{"compound": "Ir", "space_group": "Fm-3m, #225", "system": "non-close-packed step running along [11-2] on the (111) surface, obtained from the unreconstructed stepped (132) surface with single-layer steps and 5.4 Å terraces", "method": "r2SCAN+rVV10 on rescaled PBEsol geometries", "remark": "such dipoles came out smaller than the few measured ones", "electric dipole moment of one repeat length of step (positive for work function change ΔΦ < 0) [D]": 0.344}
{"compound": "AlNi", "space_group": "Pm-3m, #221", "system": "step along [011] on the Al-terminated (100) surface, unreconstructed, one layer high, from the vicinal (6 -1 1) surface with terraces 12.2 Å wide, third lowest-energy edge termination in PBEsol at midway chemical potentials, whose least coordinated atom is Al with 4 neighbours, with 1 more Al atom per period than the crystal and its terraces would have", "method": "LDA on rescaled PBEsol geometries", "remark": "rough, as it depends on the slab's thickness; such dipoles came out smaller than the few measured ones", "electric dipole moment of one repeat length of step (positive for work function change ΔΦ < 0) [D]": -0.189}
{"compound": "AlRu", "space_group": "Pm-3m, #221", "system": "step along [010] on the Al-terminated (100) surface, stepped (301) surface, 8.9 Å terraces separated by unreconstructed monolayer-high steps, edge termination favored by PBEsol at the middle of the chemical potential range, least coordinated site Al with 6 neighbors, 0.5 Al atoms per period above the bulk-plus-terrace count", "method": "r2SCAN+rVV10 on rescaled PBEsol geometries", "remark": "such dipoles came out smaller than the few measured ones", "electric dipole moment of one repeat length of step (positive for work function change ΔΦ < 0) [D]": -0.486}
{"compound": "Ru", "space_group": "P63/mmc", "system": "open step along [1-100] on the (0001) surface, unreconstructed, one layer high, from the vicinal (11-26) surface with terraces 4.0 Å wide, mean of two alternating steps", "method": "PBEsol", "remark": "such dipoles came out smaller than the few measured ones", "electric dipole moment of one repeat length of step (positive for work function change ΔΦ < 0) [D]": 0.360}
{"compound": "TiN", "space_group": "Fm-3m, #225", "system": "step edge parallel to [010] between (100) terraces, obtained from the unreconstructed stepped (201) surface with single-layer steps and 4.2 Å terraces", "method": "LDA on rescaled PBEsol geometries", "remark": "rough, as it depends on the slab's thickness; such dipoles came out smaller than the few measured ones", "electric dipole moment of one repeat length of step (positive for work function change ΔΦ < 0) [D]": -0.019}
{"compound": "CoSi2", "system": "close-packed B-type step (triangular microfacet) on the (111) surface, fluorite phase, stoichiometric monolayer step from vicinal (221), unreconstructed 10.8 Å terraces topped by an intact Si-Co-Si triple layer, PBEsol-preferred edge termination at the middle of the chemical potential range, its most undercoordinated atom Co with 6 neighbors", "method": "PBEsol", "remark": "rough, as it depends on the slab's thickness; such dipoles came out smaller than the few measured ones", "electric dipole moment of one repeat length of step (positive for work function change ΔΦ < 0) [D]": 0.135}
{"compound": "Co", "space_group": "P6_3/mmc, #194", "system": "non-close-packed step running along [1-100] on the (0001) surface, average of the two alternating single-layer steps on the unreconstructed stepped (11-24) surface with 2.5 Å wide terraces", "method": "PBEsol", "remark": "such dipoles came out smaller than the few measured ones", "electric dipole moment of one repeat length of step (positive for work function change ΔΦ < 0) [D]": 0.248}
{"compound": "Ta", "space_group": "Im-3m", "system": "step along [1-11] on the (110) surface, unreconstructed, one layer high, from the vicinal (3 2 -1) surface with terraces 6.7 Å wide", "method": "RPBE on rescaled PBEsol geometries", "remark": "such dipoles came out smaller than the few measured ones", "electric dipole moment of one repeat length of step (positive for work function change ΔΦ < 0) [D]": 0.345}
{"compound": "Mo", "space_group": "Im-3m", "system": "step along [0-11] (that of faces tilted towards (100)) on the (211) surface, unreconstructed, one layer high, from the vicinal (411) surface with terraces 4.5 Å wide", "method": "LDA on rescaled PBEsol geometries", "remark": "such dipoles came out smaller than the few measured ones", "electric dipole moment of one repeat length of step (positive for work function change ΔΦ < 0) [D]": 0.138}
{"compound": "WSi2", "system": "step edge parallel to [001] between (110) terraces, C11b structure, unreconstructed, one layer high, from the vicinal (210) surface with terraces 6.8 Å wide", "method": "RPBE on rescaled PBEsol geometries", "remark": "such dipoles came out smaller than the few measured ones", "electric dipole moment of one repeat length of step (positive for work function change ΔΦ < 0) [D]": -0.537}
{"compound": "NiSi2", "system": "close-packed B-type step (triangular microfacet) on the (111) surface, fluorite structure, unreconstructed, terrace ending in a whole Si-Ni-Si layer, one layer high, from the vicinal (331) surface with terraces 7.7 Å wide, third lowest-energy edge termination in PBEsol at midway chemical potentials, whose least coordinated atom is Si with 4 neighbours, with 1 more Si atom per period than the crystal and its terraces would have", "method": "PBEsol", "remark": "such dipoles came out smaller than the few measured ones", "electric dipole moment of one repeat length of step (positive for work function change ΔΦ < 0) [D]": -0.305}
{"compound": "Rh", "space_group": "Fm-3m, #225", "system": "close-packed B-type step (triangular microfacet) on the (111) surface, obtained from the unreconstructed stepped (221) surface with single-layer steps and 7.7 Å terraces", "method": "PBEsol", "remark": "such dipoles came out smaller than the few measured ones", "electric dipole moment of one repeat length of step (positive for work function change ΔΦ < 0) [D]": 0.196}
{"compound": "Al", "space_group": "Fm-3m", "system": "open step along [11-2] on the (111) surface, unreconstructed, one layer high, from the vicinal (132) surface with terraces 5.7 Å wide", "method": "PBEsol", "remark": "rough, as it depends on the slab's thickness; such dipoles came out smaller than the few measured ones", "electric dipole moment of one repeat length of step (positive for work function change ΔΦ < 0) [D]": -0.062}
{"compound": "Cu", "space_group": "Fm-3m, #225", "system": "close-packed B-type step (triangular microfacet) on the (111) surface, obtained from the unreconstructed stepped (221) surface with single-layer steps and 7.3 Å terraces", "method": "r2SCAN+rVV10 on rescaled PBEsol geometries", "remark": "such dipoles came out smaller than the few measured ones", "electric dipole moment of one repeat length of step (positive for work function change ΔΦ < 0) [D]": 0.154}
{"compound": "Nb", "space_group": "Im-3m, #229", "system": "step edge parallel to [1-11] between (110) terraces, obtained from the unreconstructed stepped (6 5 -1) surface with single-layer steps and 14.8 Å terraces", "method": "LDA on rescaled PBEsol geometries", "remark": "such dipoles came out smaller than the few measured ones", "electric dipole moment of one repeat length of step (positive for work function change ΔΦ < 0) [D]": 0.255}